DFT results

formula & symmetry & system & theory & remark & result & experiment \\
\hline
La2CuAl7 & P4mm & Ba substituting for La (next to 16 Al), 25% Ba & WC & - & near-Fermi-level density of states (DOS, window half-width ≈ 0.4 eV) 0.331 states/eV per atom & - \\
orthorhombic cesium monosilicide (CsSi) & Cmcm & (001) slab, thickness t = 9.7 Å & SCAN & - & near-Fermi-level density of states (DOS, window half-width ≈ 0.2 eV) 0.673 states/eV per atom & - \\
graphite (C) & P63/mmc & neutral H interstitial, 36-atom cell, from the pure elements & rVV10 & - & formation energy E$_f$ 1.52 eV & - \\
monoclinic AlNbO4 & C2/m & (001) surface, 18.7 Å film & SevenNet-l3i5 (machine-learned potential) & - & surface energy 0.68 J m⁻² & - \\
TaMoN2 & P-3m1 & - & DFT (PBEsol) & without LO-TO splitting & highest-frequency Γ mode without LO–TO splitting 602 1/cm & - \\
orthorhombic lithium silver fluoride (LiAgF$_2$) & Pmn2$_1$ & (100) slab, thickness t = 6.3 Å & DFT (PBE) & - & electron affinity (EA) 4.52 eV & - \\
wurtzite indium nitride & - & neutral vacant N site, supercell size: 36 atoms & DFT (r2SCAN) & - & mean outward NN displacement Δr around the defect -0.048 angstrom; maximum displacement of a host atom from its unrelaxed position 0.049 angstrom & - \\
GeBi2Te4 & R3m & sheet, 2 layers & r2SCAN+rVV10 & doubtful: so small a gap may close between the k-points & theoretical band gap E$_g$ 0.04 eV & bulk GeBi2Te4 (R-3m): band gap = 0.2 eV (0 K) \\
trigonal mercury zinc sulfide (Hg$_3$Zn$_5$S$_8$) & P3m1 & - & DFT (PBE) & - & lattice constant a 3.978 angstrom; c lattice constant 26.34 angstrom & - \\
rhombohedral Ir-Pd compound IrPd (11-20) & R-3m & thickness t = 5.4 Å & DFT (r2SCAN) & - & work function 5.09 eV & - \\
cubic manganese germanide (Mn$_3$Ge) & Pm-3m & (111) slab, thickness t = 4.1 Å & DFT (PBEsol) & - & work function 4.83 eV & - \\
monoclinic Li-Mg-Ag-Zn compound Li$_2$MgAg$_4$Zn & C2/m & - & SevenNet-0 (machine-learned potential) & - & V/N 16.7 Å3/atom & - \\
Mn2FeCoNi12 & I4/mmm & - & LDA (VWN) & doubtful: it includes the strain energy of another functional's geometry & ΔH$_{mix}$ relative to MnCoNi$_6$ (P4/mmm) and MnFeNi$_6$ (P4/mmm) 2.452 meV/atom & - \\
CoNi & P-6m2 & (11-20) surface, 6.1 Å film & DFT (r2SCAN) & - & work function 4.39 eV & - \\
orthorhombic SnGeO$_4$ & Cmmm & neutral vacant Sn site, supercell size: 24 atoms & DFT (LDA) & - & mean outward NN displacement Δr around the defect 0.035 angstrom; maximum displacement of a host atom from its unrelaxed position 0.166 angstrom & - \\
In4P2AsSb & R3m & Ge substituting for In (next to 3 P and 1 Sb), 1 in 16 & DFT (PBE) & doubtful & net μ$_{spin}$ per cell 0.260 μ_B; maximum local spin moment 0.033 μ_B & - \\